Simulation summary

At the binary-encounter-Bethe (BEB) theory on G0W0 levels//ωB97X-D3(BJ) level, gaseous BMe2(NiPr2) (name: (diisopropylamino)dimethylborane) (remark: not checked against measurements) shows a total electron-impact ionization cross section at 70 eV of 28.5 Å², a total electron-impact ionization cross section at 100 eV of 27.6 Å², a total electron-impact ionization cross section at 200 eV of 21.7 Å², a total electron-impact ionization cross section at 500 eV of 12.6 Å² and a total electron-impact ionization cross section at 1000 eV of 7.61 Å². At the binary-encounter-Bethe (BEB) theory on G0W0 levels//ωB97X-D3(BJ) level, gaseous SiBrI (name: bromoiodosilylene) (remark: not checked against measurements) shows a total electron-impact ionization cross section at 70 eV of 13.4 Å², a total electron-impact ionization cross section at 100 eV of 12.2 Å², a total electron-impact ionization cross section at 200 eV of 8.76 Å², a total electron-impact ionization cross section at 500 eV of 4.77 Å² and a total electron-impact ionization cross section at 1000 eV of 2.80 Å².